Simulation summary

crystal; space group; system; theory; remark; energy of formation [eV]
CoAl2; No. 123; neutral Co interstitial, 24-atom cell, Al-rich; r²SCAN; -; 0.5
Ga2Al3; R-3m; neutral Al vacancy (next to 6 Al and 6 Ga), 65-atom cell, Al-rich; r²SCAN; -; 0.1
ZrFeCo2; No. 12; neutral Zr vacancy defect (20-fold site), 36-atom cell, from the pure elements; BEEF-vdW; doubtful: it includes the strain energy of another functional's geometry; 3.7
ZrTi4N2; R-3m; neutral Ti vacancy (site 1 of 2), 28-atom cell, from the pure elements; HSE; doubtful: it includes the strain energy of another functional's geometry; 2.9
BaMg6Sn2; No. 123; neutral Sn-on-Mg antisite (14-fold site), 36-atom cell, from the pure elements; r²SCAN; -; -0.2
Mn2Ga2S5; P-3m1; neutral H interstitial, 36-atom cell, from the pure elements; HSE; "not the ground state; doubtful: it includes the strain energy of another functional's geometry"; 1.8
Ba2Pt3; No. 15; neutral Pt vacancy defect (site 1 of 2), 30-atom cell, Ba-rich; HSE; doubtful: it includes the strain energy of another functional's geometry; 0.4
La2RhAl4Ge2; No. 12; neutral Ge vacancy defect, 36-atom cell, from the pure elements; GGA-PBEsol; -; 2.4
Sc6PtBi2; P31m; neutral Pt interstitial, 27-atom cell, from the pure elements; r²SCAN; -; -0.8
Y2Ni3ZnGa4; No. 115; neutral Zn-on-Ni antisite (4-fold site), 30-atom cell, from the pure elements; LDA; doubtful: it includes the strain energy of another functional's geometry; -0.2
arsenic(II) sulfide; No. 12; neutral interstitial F atom, 36-atom cell, As-rich; LDA; doubtful: it includes the strain energy of another functional's geometry; -2.9
Pt3TeS2Se3; No. 156; neutral Pt vacancy defect (next to 3 Se and 3 Te), 36-atom cell, from the pure elements; r²SCAN; doubtful: it includes the strain energy of another functional's geometry; 2.5